{"compound": "CH3BCl5NSi", "space_group": "P2_1/m", "method": "r²SCAN+D3(BJ)", "hole mass (harmonic mean over directions) [m_e]": 3.037}
{"compound": "C10H14N4O3", "space_group": "P-1", "method": "HSE06+D3(BJ)", "remark": "doubtful", "hole mass (harmonic mean over directions) [m_e]": 6.312}
{"compound": "BaPbSn2O6", "space_group": "Pmm2", "method": "TPSS", "remark": "doubtful", "hole mass (harmonic mean over directions) [m_e]": 1.343}
{"compound": "CaTiSeO6", "space_group": "P312", "method": "DFT-HSE06", "remark": "doubtful", "hole mass (harmonic mean over directions) [m_e]": 5.246}
{"compound": "BaSe2Mo2O11", "space_group": "Cmc2_1", "system": "+2.25% biaxial strain in the (010) plane, other dimensions held", "method": "optB88-vdW", "remark": "doubtful", "hole mass (harmonic mean over directions) [m_e]": 6.252}
{"compound": "Ca2CdO3", "space_group": "C2/c", "method": "DFT-r2SCAN", "remark": "doubtful", "hole mass (harmonic mean over directions) [m_e]": 1.643}
{"compound": "monoclinic benzene (C6H6)", "space_group": "P2_1/c", "system": "-1.5% biaxial strain in the (001) plane", "method": "optB88-vdW", "remark": "doubtful", "hole mass (harmonic mean over directions) [m_e]": 2.612}
{"compound": "KSnP", "space_group": "P6_3mc", "method": "WC", "hole mass (harmonic mean over directions) [m_e]": 0.399}
{"compound": "Ba3In2O6", "space_group": "I4/mmm", "system": "+0.75% uniaxial strain along [100]", "method": "optB88-vdW", "hole mass (harmonic mean over directions) [m_e]": 1.013}
{"compound": "Cd3Be5Te8", "space_group": "R3m", "method": "DFT-PBEsol", "hole mass (harmonic mean over directions) [m_e]": 0.357}
{"compound": "P4SO6", "space_group": "P2_1/c", "system": "at 2 GPa", "method": "r²SCAN+D3(BJ)", "hole mass (harmonic mean over directions) [m_e]": 0.746}
{"compound": "TiSn2S4Se2", "space_group": "C2/m", "method": "r²SCAN+rVV10", "remark": "doubtful: the gap is so narrow that the bands may be inverted", "hole mass (harmonic mean over directions) [m_e]": 0.585}
{"compound": "BeO", "space_group": "P42/mnm", "system": "+3% biaxial strain in the (100) plane", "method": "mBEEF", "hole mass (harmonic mean over directions) [m_e]": 1.491, "median energy of the optical transitions [eV]": 15.07, "energy relative to the unstrained cell [meV/atom]": 16.96, "mean in-plane stress, positive in tension [GPa]": 12.70}
{"compound": "MgBi2O4", "space_group": "C2/m", "system": "at 1.5 GPa", "method": "GAM", "hole mass (harmonic mean over directions) [m_e]": 0.983}
{"compound": "MgAg2SiSSe3", "space_group": "Cm", "method": "OFR2", "remark": "doubtful", "hole mass (harmonic mean over directions) [m_e]": 0.807}
{"compound": "C2H8N2", "space_group": "P2_1/c", "method": "r²SCAN+D3(BJ)", "remark": "doubtful", "hole mass (harmonic mean over directions) [m_e]": 1.496}
{"compound": "ZnGa2O4", "space_group": "Cmcm", "method": "vdW-DF3-opt1", "hole mass (harmonic mean over directions) [m_e]": 1.389}
{"compound": "XeC2O4F2", "space_group": "C2/m", "system": "-3% biaxial strain in the (100) plane", "method": "r²SCAN+D3(BJ)", "remark": "doubtful", "hole mass (harmonic mean over directions) [m_e]": 4.676}
{"compound": "Mg3SSe2", "space_group": "Immm", "method": "DFT (LDA)", "remark": "doubtful", "hole mass (harmonic mean over directions) [m_e]": 0.737}
{"compound": "rhombohedral BN", "system": "at 1.5 GPa", "method": "non-SCC DFTB+LJ (tight binding)", "hole mass (harmonic mean over directions) [m_e]": 0.950}
{"compound": "Ge2H12B2N2", "space_group": "P2_1/c", "method": "DFT-r2SCAN", "remark": "doubtful", "hole mass (harmonic mean over directions) [m_e]": 2.156}
{"compound": "VPO5", "space_group": "P42/mbc", "system": "-1% uniaxial strain along [001]", "method": "DFT-r2SCAN", "hole mass (harmonic mean over directions) [m_e]": 4.151, "energy relative to the unstrained cell [meV/atom]": 0.719, "uniaxial stress, positive in tension [GPa]": -1.788}
{"compound": "Ca4P2HBr", "space_group": "R-3m", "method": "DFT-r2SCAN", "hole mass (harmonic mean over directions) [m_e]": 0.912, "shear modulus (Hill average) [GPa]": 20.92, "Young's modulus (Hill average) [GPa]": 51.91, "elastic constant C11 [GPa]": 77.32, "elastic constant C12 [GPa]": 28.90}
{"compound": "Cu3AuS2", "space_group": "R32", "system": "+1.5% uniaxial strain along [0001]", "method": "DFT-r2SCAN", "hole mass (harmonic mean over directions) [m_e]": 1.516, "energy relative to the unstrained cell [meV/atom]": 0.563, "uniaxial stress, positive in tension [GPa]": 0.725}